DFT results

Calculations on a Co atom (in C12H10Co2O6; bonded to 5 C, and to Al of the surface) of reacted dicobalt hexacarbonyl tert-butylacetylene (rearranged) on clean AlN(10-10) (adsorbate coverage of 0.59 per nm²) with r2SCAN ΔSCF on r2SCAN+rVV10 geometries (remark: not checked against measurements; other products may be lower; less sure for a transition metal in a compound) yield an initial-state part of the Co 2p3/2 shift (relative to Co bonded to 5 C and Co in gaseous CCTBA) of 0.06 eV.